First-principles data

## YScGaN₃ in P3m1, No. 156, in the YScInN₃ lattice
HSE results
calculated minimum direct band gap: 2.768 eV

## NiCoIn in P6₃/mmc, No. 194, in the NiAuIn lattice
GGA-PBE results
near-Fermi-level density of states (DOS, window half-width ≈ 0.2 eV): 1.550 states/eV per atom
spin polarisation near the Fermi level: -64.43 %
max. atomic spin moment ms: 1.444 μB

## ordered In₁.₅Al₀.₅BN₃ in Amm2, No. 38
SevenNet-0 (machine-learned potential) results
remark: doubtful: it includes the strain energy of another functional's geometry
ΔEf: 0.27 eV/atom

## NaAgClBr in R3m, -0.75% biaxial strain in the (0001) plane
GGA-PBEsol results
out-of-plane strain normal to (0001): 0.973 %

## YSc₂GaN₄ in P4/mmm, No. 123, (001) biaxial strain, ε = -0.75%
GGA-PBE results
atomic volume: 12.0 Å^3/atom

## AgZn in Fd3̄m, No. 227, in the AgCd lattice
GGA-PBEsol results
near-Fermi-level density of states (DOS, window half-width ≈ 0.2 eV): 0.281 states/eV per atom
average Fermi velocity: 13.08 10⁵ m/s

## HfZrTaO₆ in P3m1, No. 156, strained +2.25% in shear between [112̄0] and [0001]
GGA-PBE results
mean nearest-neighbour distance: 2.171 Å
shortest Hf–neighbor distance in the first coordination shell: 2.180 Å
longest Hf bond length in the first coordination shell: 2.212 Å

## AlB₇N₈ in Imm2, No. 44
PBE+D3(BJ) results
lattice parameter a: 2.576 Å
unit-cell edge length b: 26.62 Å
c-axis length: 4.530 Å
calculated density: 2.296 g/cm3
mean nearest-neighbour distance: 1.477 Å